K4Pa3PuTe8 in R-3m was studied in r2SCAN+rVV10, where its free-carrier plasma frequency equals 0.61 eV, its vF,rms equals 0.98 ×10⁵ m/s, its ρ·λ equals 143 ×10⁻¹⁶ Ω m², its lowest free-carrier plasma energy equals 0.42 eV, its largest principal plasma frequency equals 0.69 eV and its product of resistivity and electron mean free path along the most favourable axis equals 112 ×10⁻¹⁶ Ω m².